Computed values

[PET-OMat-S+D3(BJ) (machine-learned potential)] monoclinic SrLaAgTe3 (space group P21/m): volume = 32.2 Å³/atom
[DFT (r2SCAN)] triclinic Cu4ZnCdGe2S4Te4 (space group P1): volume = 23.2 Å³/atom
[DFT (PBEsol)] orthorhombic Ti2Ni3 (space group Cmcm): volume = 12.4 Å³/atom
[PET-OMAD-S (machine-learned potential)] monoclinic Zn2SiGeP4 (space group Pm): volume = 19.4 Å³/atom
[MACE-MPA-0 (machine-learned potential)] cubic CoSeS (space group P213): volume = 14.9 Å³/atom
[hybrid DFT (HSE06)] monoclinic CaSn2Ge2O9 (space group C2): volume = 13.6 Å³/atom
[rigid-ion Morse (force field)] Si2GeO6 (space group C222): volume = 14.9 Å³/atom
[DFT (PBEsol)] rhombohedral NaYSSe (space group R3m): volume = 23.5 Å³/atom
[DFT (PBEsol)] cubic Rh6Al2B (space group Fm-3m): volume = 13.1 Å³/atom
[PET-MAD-S 1.6 (machine-learned potential)] orthorhombic MgYHgIn (space group Imm2): volume = 23.6 Å³/atom
[DFT (PBEsol)] orthorhombic ScIrRuAs2 (space group F222): volume = 16.6 Å³/atom
[DFT (r2SCAN)] Sc10Bi5Sb3Te2 (space group Amm2): volume = 26.4 Å³/atom
[PET-MAD-S 1.6 (machine-learned potential)] monoclinic NbMo5 (space group C2/m): volume = 16.0 Å³/atom
[DFT (r2SCAN)] orthorhombic Ti5VRh6 (space group Immm): volume = 14.5 Å³/atom
[DFT (r2SCAN)] Sc2InGa4AlAs8 (space group Pm): volume = 25.0 Å³/atom
[rVV10] triclinic HfZrSn2Se8 (space group P-1) (remark: doubtful: it relaxed to a cell whose proportions differ from the given one's by over 8%): volume = 27.1 Å³/atom
[PET-OMAD-S (machine-learned potential)] Sc6S5 (space group C2/m): volume = 17.9 Å³/atom
[PET-OMat-S (machine-learned potential)] tetragonal LaNiCuSi2 (space group P4/nmm): volume = 16.6 Å³/atom
[PET-OMat-S (machine-learned potential)] tetragonal HfAgGe2 (space group P4/nmm): volume = 18.1 Å³/atom
[MACE-MPA-0 (machine-learned potential)] NbPt6Ni2 (space group C2/m): volume = 14.9 Å³/atom
[MACE-MPA-0 (machine-learned potential)] orthorhombic Ta2Nb2Ir (space group Fmmm): volume = 17.4 Å³/atom
[MACE-MPA-0 (machine-learned potential)] hexagonal Zr3PtCu2Al3 (space group P-62m): volume = 17.3 Å³/atom
[PBEsol+U] α-SrUO4: volume = 13.6 Å³/atom
[PET-MAD-S 1.6 (machine-learned potential)] Ta4Nb3 (space group P6/mmm): volume = 18.4 Å³/atom